Computed values

Mg2AgGeTe4 (I-42m, tetragonal), Sb_Ge, 1 of 5 replaced by GGA-PBEsol -> mean density of states in a window of roughly ±0.4 eV centred on EF 0.263 states/eV per atom
HfNb2Si2C5 (Cm) by SCAN+rVV10 -> mean density of states in a window of roughly ±0.4 eV centred on EF 0.312 states/eV per atom
La438 (I4/mmm, tetragonal), In_Ni (site 2 of 2), 1 of 6 replaced by r²SCAN -> mean density of states in a window of roughly ±0.4 eV centred on EF 0.099 states/eV per atom, spin polarisation near the Fermi level -10.24 %, total spin moment ms of the cell 3.682 μ_B, maximum atom-resolved spin moment 1.182 μ_B
Y4Co4Ga (C2/m, monoclinic), Co_i[0], 27-atom supercell by HSE12s -> mean density of states in a window of roughly ±0.4 eV centred on EF 0.520 states/eV per atom
HfTiNi2Cu2Ga2 (P-4m2, tetragonal), V_Ti[0], 32-atom supercell by r²SCAN -> mean density of states in a window of roughly ±0.4 eV centred on EF 0.465 states/eV per atom
Hf3Zr3C2N4 (P3m1, trigonal), P_C (next to 6 Zr), 1 of 6 replaced by optB88-vdW -> mean density of states in a window of roughly ±0.4 eV centred on EF 0.277 states/eV per atom
Ni8AgCu3Sn4 (P4/mmm, tetragonal) by r²SCAN -> mean density of states in a window of roughly ±0.4 eV centred on EF 0.538 states/eV per atom
TiSnNbS6 (Cm, monoclinic), Bi_Sn, 25% Bi-doped by r2SCAN+D3(BJ)+SOC -> mean density of states in a window of roughly ±0.4 eV centred on EF 0.303 states/eV per atom